monoclinic CaBi2TcO6 (calcium bismuth technetium oxide) (space group P21/c, #14); DFT (r2SCAN); main component V_zz of the EFG tensor at Ca: -1.88 ×10²¹ V/m²; EFG asymmetry parameter η at the Ca site: 0.72; Ca quadrupolar coupling constant C_Q (absolute value): 1.86 MHz; highest Ca NQR frequency: 0.376 MHz; main component V_zz of the EFG tensor at Bi: 15.6 ×10²¹ V/m²; EFG asymmetry parameter η at the Bi site: 0.52
monoclinic K2LiInBr6 (potassium lithium indium bromide) (space group P21/c, #14); r2SCAN+rVV10; main component V_zz of the EFG tensor at K: -0.56 ×10²¹ V/m²; EFG asymmetry parameter η at the K site: 0.48; K quadrupolar coupling constant C_Q (absolute value): 0.816 MHz; highest K NQR frequency: 0.423 MHz; main component V_zz of the EFG tensor at Li: 0.013 ×10²¹ V/m²; EFG asymmetry parameter η at the Li site: 0.71
Mg3CuGa3 (space group C2/m); DFT (r2SCAN); main component V_zz of the EFG tensor at Cu: 2.51 ×10²¹ V/m²; EFG asymmetry parameter η at the Cu site: 0.47; Cu quadrupolar coupling constant C_Q (absolute value): 13.4 MHz; highest Cu NQR frequency: 6.93 MHz
tetragonal K2PbSnTe4 (potassium lead tin telluride) (space group I-42m, #121); r2SCAN+rVV10; main component V_zz of the EFG tensor at K: -1.16 ×10²¹ V/m²; EFG asymmetry parameter η at the K site: 0.62; K quadrupolar coupling constant C_Q (absolute value): 1.69 MHz; highest K NQR frequency: 0.900 MHz; main component V_zz of the EFG tensor at Pb: -11.0 ×10²¹ V/m²; EFG asymmetry parameter η at the Pb site: 0.00
VCr2Si (space group P42/mmc); DFT (r2SCAN); main component V_zz of the EFG tensor at V: 3.20 ×10²¹ V/m²; EFG asymmetry parameter η at the V site: 0.08; V quadrupolar coupling constant C_Q (absolute value): 4.03 MHz; highest V NQR frequency: 0.862 MHz; main component V_zz of the EFG tensor at Cr: 1.16 ×10²¹ V/m²; EFG asymmetry parameter η at the Cr site: 0.78
rhombohedral beryllium phosphorus nitride (BeP2N4) (space group R-3, #148); DFT (r2SCAN); main component V_zz of the EFG tensor at Be: -0.126 ×10²¹ V/m²; EFG asymmetry parameter η at the Be site: 0.91; Be quadrupolar coupling constant C_Q (absolute value): 0.162 MHz; highest Be NQR frequency: 0.091 MHz
monoclinic CCoMoSi2Y2 (space group Cm, #8); DFT (r2SCAN); main component V_zz of the EFG tensor at Mo: 8.89 ×10²¹ V/m²; EFG asymmetry parameter η at the Mo site: 0.93; Mo quadrupolar coupling constant C_Q (absolute value): 4.73 MHz; highest Mo NQR frequency: 1.26 MHz; main component V_zz of the EFG tensor at Co: -2.28 ×10²¹ V/m²; EFG asymmetry parameter η at the Co site: 0.89
orthorhombic Hf3N2O3 (space group Cmcm, #63); DFT (r2SCAN); main component V_zz of the EFG tensor at N: 0.74 ×10²¹ V/m²; EFG asymmetry parameter η at the N site: 0.37; N quadrupolar coupling constant C_Q (absolute value): 0.364 MHz; highest N NQR frequency: 0.307 MHz
monoclinic Na2CdZn2O4 (sodium cadmium zinc oxide) (space group C2/m, #12); DFT (r2SCAN); main component V_zz of the EFG tensor at Na: 1.54 ×10²¹ V/m²; EFG asymmetry parameter η at the Na site: 0.02; Na quadrupolar coupling constant C_Q (absolute value): 3.86 MHz; highest Na NQR frequency: 1.93 MHz; main component V_zz of the EFG tensor at Cd: 12.1 ×10²¹ V/m²; EFG asymmetry parameter η at the Cd site: 0.02
triclinic CaMn2O14P4 (space group P1, #1); r2SCAN+U; main component V_zz of the EFG tensor at Ca: -3.85 ×10²¹ V/m²; EFG asymmetry parameter η at the Ca site: 0.33; Ca quadrupolar coupling constant C_Q (absolute value): 3.80 MHz; highest Ca NQR frequency: 0.805 MHz
Er6MnBi2 (space group P-62m); r2SCAN+rVV10; main component V_zz of the EFG tensor at Mn: 0.14 ×10²¹ V/m²; EFG asymmetry parameter η at the Mn site: 0.00; Mn quadrupolar coupling constant C_Q (absolute value): 1.11 MHz; highest Mn NQR frequency: 0.334 MHz; main component V_zz of the EFG tensor at Bi: 1.25 ×10²¹ V/m²; EFG asymmetry parameter η at the Bi site: 0.00
Co-1212 (CoCu2O7Sr2Y); r2SCAN+U; main component V_zz of the EFG tensor at Cu: -6.73 ×10²¹ V/m²; EFG asymmetry parameter η at the Cu site: 0.03; Cu quadrupolar coupling constant C_Q (absolute value): 35.8 MHz; highest Cu NQR frequency: 17.9 MHz; main component V_zz of the EFG tensor at Co: -8.09 ×10²¹ V/m²; EFG asymmetry parameter η at the Co site: 0.58
hexagonal intermetallic Ca2YGa6 (space group P6/mmm, #191); DFT (r2SCAN); main component V_zz of the EFG tensor at Ca: 0.35 ×10²¹ V/m²; EFG asymmetry parameter η at the Ca site: 0.00; Ca quadrupolar coupling constant C_Q (absolute value): 0.341 MHz; highest Ca NQR frequency: 0.073 MHz; main component V_zz of the EFG tensor at Y: 0.91 ×10²¹ V/m²; EFG asymmetry parameter η at the Y site: 0.00
tetragonal intermetallic Th8In (space group I4/mmm, #139); DFT (r2SCAN); main component V_zz of the EFG tensor at In: -1.98 ×10²¹ V/m²; EFG asymmetry parameter η at the In site: 0.00; In quadrupolar coupling constant C_Q (absolute value): 37.0 MHz; highest In NQR frequency: 6.17 MHz
baddeleyite-type tantalum oxynitride; DFT (r2SCAN); main component V_zz of the EFG tensor at Ta: -13.6 ×10²¹ V/m²; EFG asymmetry parameter η at the Ta site: 0.75; Ta quadrupolar coupling constant C_Q (absolute value): 1042 MHz; highest Ta NQR frequency: 210 MHz; main component V_zz of the EFG tensor at O: -2.97 ×10²¹ V/m²; EFG asymmetry parameter η at the O site: 0.91
tetragonal AcO2SY (space group P4mm, #99); DFT (r2SCAN); main component V_zz of the EFG tensor at Y: 7.44 ×10²¹ V/m²; EFG asymmetry parameter η at the Y site: 0.00; main component V_zz of the EFG tensor at Ac: 21.4 ×10²¹ V/m²; EFG asymmetry parameter η at the Ac site: 0.00; main component V_zz of the EFG tensor at O: 0.76 ×10²¹ V/m²; EFG asymmetry parameter η at the O site: 0.12